Crystal & Space group & System & Method & Remark & Result \\
\hline
FeCo5Ni12 & Cmmm & (010) surface, 10.5 Å film & HSE12 & - & D(E) averaged from about 0.2 eV below to about 0.2 eV above E$_F$ 0.167 states/eV per atom; spin polarization around the Fermi energy 29.37 %; maximum local spin moment 3.406 μB \\
La$_3$RhIn$_3$Si$_2$ & P31m, no. 157 & neutral Si vacancy, 27-atom simulation cell & AM05 & - & D(E) averaged from about 0.4 eV below to about 0.4 eV above E$_F$ 0.541 states/eV per atom \\
HgGeSe & P2$_1$/m, no. 11 & (010) facet, 7.9 Å thick & DFT-PBEsol & - & ionization potential 4.63 eV \\
Ti4CrN5 & I4/mmm & (001) surface, 10.4 Å film & hybrid DFT (HSE06) & not the ground state & D(E) averaged from about 0.2 eV below to about 0.2 eV above E$_F$ 0.362 states/eV per atom; spin polarization around the Fermi energy 6.15 %; maximum local spin moment 2.565 μB \\
monoclinic Ga1 Na1 Te2 & C2/m & - & OFR2 & - & D(E) averaged from about 0.4 eV below to about 0.4 eV above E$_F$ 0.368 states/eV per atom \\
CaCu$_2$Al & R3m, no. 160 & (11$\bar{2}$0) facet, 10.4 Å thick & MS-PBEl & - & electron work function 3.64 eV \\
CrRu$_2$ & P6$_3$/mmc, no. 194 & (10$\bar{1}$0) facet, 7.1 Å thick & DFT-PBEsol & - & electron work function 4.38 eV \\
TaNb$_2$MoCo$_8$ & P$\bar{4}$m2, no. 115 & vanadium atom occupying a Nb lattice site, 1 out of 4 & DFT (r2SCAN) & doubtful: the cells may be in different spin or electronic states, so their differences needn't come from the stated change & substitution energy -2.34 eV \\
ZrAg$_4$ & - & (110) film, ≈14-Å-thick layer, film plane {210} in the underlying cubic frame & hybrid DFT (HSE06) & - & D(E) averaged from about 0.2 eV below to about 0.2 eV above E$_F$ 0.287 states/eV per atom \\
ordered ZrSnS$_{3.5}$Se$_{0.5}$ & Pm, no. 6 & sheet, 1L nanosheet & vdW-DF2 & - & hole eff. mass (directional harmonic avg.) 0.384 m_0 \\
1T-HfS$_2$ & P$\bar{3}$m1, no. 164 & sheet, 1L nanosheet & PET-OMAD-S+D3(BJ) (machine-learned potential) & - & cleaving energy 0.65 J/m2 \\
La$_3$V$_2$N$_6$ & I4/mmm, no. 139 & (101) facet, 11.4 Å thick & DFT (r2SCAN) & - & D(E) averaged from about 0.2 eV below to about 0.2 eV above E$_F$ 0.268 states/eV per atom \\